Compound	System	Theory	Remark	Result
amorphous HfO2 surface bearing 6.7 OH groups per nm²	inhibitor layer of methanesulfonic acid (bound by MeSO3H + OH* → CH3SO3* + H2O), 1.19 nm² supercell	HSE06-D3(BJ)//r2SCAN+rVV10	r2SCAN+rVV10 missed its lab check on layers' densities and losses; one patch of a glass that a learned potential made	reaction energy per additional molecule on increasing the coverage from 0 to 0.8 nm⁻² -1.43 eV; reaction energy per additional molecule on increasing the coverage from 0.8 to 1.7 nm⁻² -1.25 eV; reaction energy per additional molecule on increasing the coverage from 1.7 to 2.5 nm⁻² -1.29 eV; reaction energy per additional molecule on increasing the coverage from 2.5 to 3.3 nm⁻² -1.09 eV; reaction energy per additional molecule on increasing the coverage from 3.3 to 4.2 nm⁻² -0.38 eV; reaction energy per additional molecule on increasing the coverage from 4.2 to 5 nm⁻² -0.14 eV
clean tungsten (110) surface	inhibitor layer of phenol (bound by phenol → C6H5O* + ½ H2), 1.48 nm² supercell	optB88-vdW//r2SCAN+rVV10	r2SCAN+rVV10 missed its lab check on layers' densities and losses	reaction energy per additional molecule on increasing the coverage from 0 to 0.7 nm⁻² -2.92 eV; reaction energy per additional molecule on increasing the coverage from 0.7 to 1.3 nm⁻² -2.99 eV; reaction energy per additional molecule on increasing the coverage from 1.3 to 2 nm⁻² -3.09 eV; reaction energy per additional molecule on increasing the coverage from 2 to 2.7 nm⁻² -1.59 eV
bare Cu(111) substrate	ordered monolayer of the amine C6H7N (R-NH2 → RNH2*, R = phenyl)	r2SCAN+rVV10 on rev-vdW-DF2 geometries	not checked against measurements; a small difference, which magnifies errors; at one density or more, not every molecule is bonded to the surface	energy change per molecule added on taking the packing density from 3.64 to 4.55 per nm² (negative if energy is released) -0.8 eV; energy change per molecule added on taking the packing density from 4.55 to 5.21 per nm² (negative if energy is released) 0.6 eV
bare Ta(110)	ordered monolayer of the carboxylic acid C13H26O2 (R-COOH → RCOO* + ½ H2, R = dodecyl)	r2SCAN+rVV10 on rev-vdW-DF2 geometries	not checked against measurements; a small difference, which magnifies errors; at one density or more, a carboxylate has bent over, and binds through its carbon too	energy change per molecule added on taking the packing density from 3.72 to 4.35 per nm² (negative if energy is released) -4.3 eV; energy change per molecule added on taking the packing density from 4.35 to 5.21 per nm² (negative if energy is released) 0.0 eV